| crystal | theory | volume [Å³/atom] |
|---|---|---|
| kappa-phase Zr9Mo4O3 | r²SCAN | 17.2 |